First-principles data

P1 Pd4 in I41/a, No. 88 / DFT (r2SCAN) / unscreened free-carrier plasma energy ħω_p: 4.15 eV / lowest unscreened intraband plasma energy over electric-field directions: 3.71 eV / −Re(ε)/Im(ε) at a wavelength of 633 nm: 0.49 / solar absorptivity of the opaque material: 37 % / visible light transmittance of a 10 nm film: 32 % / hyperbolic spectral bandwidth Δ(ħω): 0.00 eV